Simulation summary

MnBi2Te4, ultrathin sheet, isotropic in-plane strain of +1.6% / HSE06 hybrid DFT (remark: doubtful: the step to a band edge, which was taken from another method's bands, may not hold here) / ionization potential 5.3 eV
Ga4Se3S, sheet / HSE06@PBE (remark: doubtful) / ionization potential 6.4 eV
HfTiAs2Br2, ultrathin sheet, isotropic in-plane strain of +2% / DFT (PBE) (remark: doubtful) / ionization potential 5.3 eV
PbO, ultrathin sheet, uniaxially strained in-plane by -1.2%, normal to a shortest lattice vector / r2SCAN meta-GGA / ionization potential 5.0 eV
VSeTe, ultrathin sheet, uniaxially strained by +2% along a shortest lattice vector / DFT (PBE) / ionization potential 5.3 eV
ZrSSe, sheet, on the lattice of SnSSe / DFT (PBE) / ionization potential 6.0 eV
MoW3Se6Te2, ultrathin sheet / DFT (PBE) (remark: doubtful) / ionization potential 4.8 eV
CdZnF4, sheet, +3.6% uniaxial strain along a shortest lattice vector / DFT (PBEsol) / ionization potential 8.7 eV